We ran HSE06 on L12 FePd3 and found that its local spin moment on Fe is 3.84 μ_B and its local spin moment on Pd is 0.35 μ_B. In experiments on it, the ordered moment is 2.86 μB (for Fe, ordered alloy, neutron diffraction) and the ordered moment is 0.5 μB (Cu3Au type, for Pd).